First-principles data

compound; symmetry; theory; mean absorption of a small sphere in water from 700 to 1350 nm [μm² per μm³]; mean absorption of a small sphere in water from 400 to 700 nm [μm² per μm³]
AcNiSn₃; Cmmm; DFT (r2SCAN); 4.8; 14.6
Sn₃Sb₂Te₃; P4/mmm; DFT (r2SCAN); 2.4; 8.6